crystal & symmetry & system & functional & remark & result \\
\hline
Ta3NbO10 & Pm & F substituting for O (site 8 of 10), 10% F & LDA & doubtful & net spin moment of the cell 0.383 μB; largest spin moment on one atom 0.149 μB \\
TiNbN$_{2}$ (001) & I4$_{1}$/amd & d$_{slab}$ = 4.3 Å & optB86b-vdW & - & density of states within about 0.2 eV of the Fermi level 0.724 states/eV per atom \\
ThGe$_{2}$ & I4$_{1}$/amd & - & PET-MAD-S 1.6 (machine-learned potential) & - & energy of formation -0.55 eV per atom \\
Pb3GeSSeTe2 & Pmm2 & - & PBE & - & density 7.278 g/cm³; mean distance to the nearest neighbour 2.951 Å; lattice constant a 4.351 Å; lattice constant b 6.220 Å; lattice constant c 8.940 Å; mean distance from Pb to its 6 nearest neighbours 3.152 Å \\